Calculated properties

Pt3LaGe2 (#194) | r²SCAN | volume: 18.8 Å³ per atom
SrCoP2O8 (#2) | r2SCAN+U | electrons per atom (filled shells, Co 3d): 6.8 | band centre from the valence band top (filled shells, Co 3d): -4.74 eV | electrons per atom (filled shells, P 3p): 1.0 | band centre from the valence band top (filled shells, P 3p): -4.86 eV | electrons per atom (filled shells, O 2p): 5.0 | band centre from the valence band top (filled shells, O 2p): -2.79 eV
FeFrTe2 (#71) | r2SCAN+rVV10 | volume: 38.4 Å³ per atom
Tl3WF6 (C2/m) | r2SCAN+U shifted to the HSE06 gap | computed onset above band gap: 0.71 eV | onset of direct absorption at 10 per μm: 4.43 eV | direct absorption at 589 nm: 0.98 per μm | efficiency of an ideal solar cell 0.5 μm thick by direct absorption: 15.1 %